Calculated properties

An ordered monolayer of the alkyne C8H6 (R-C≡CH → RCC* + ½ H2, R = phenyl) on Cu(111) (clean surface) was studied in BEEF-vdW on rev-vdW-DF2 geometries (remark: this kind of calculation missed its lab check), where its packing density with the lowest energy per molecule (out of 3.64, 4.55 and 5.21) equals 3.64 molecules/nm².

An ordered monolayer of the silanetriol C11H27NO3Si (O-H* + R-Si(OH)3 → O-Si(OH)2R* + H2O, R = 11-aminoundecyl) on (101)-oriented α-cristobalite SiO2 with 4.9 × 10¹⁴ single ≡Si-OH groups per cm² was studied in rev-vdW-DF2 (remark: this kind of calculation missed its lab check; the silanes aren't cross-linked), where its packing density with the lowest energy per molecule (out of 2.45 and 4.9) equals 2.45 molecules/nm².